{"compound": "the aqueous equilibrium [Pt(C2H8N2)(H2O)2]²⁺ + C2H8N2 ⇌ [Pt(C2H8N2)2]²⁺ + 2 H2O", "system": "ligand, in any protonation state: ethylenediamine", "method": "ωB97M-V/SMD//B3LYP-D4 with no outer waters", "remark": "this method missed its lab check; the method's mean absolute error on like measurements is 9.3 log units", "log10 of the binding constant at 25 °C": 29.1, "standard Gibbs energy of reaction at 25 °C [kJ/mol]": -166.1}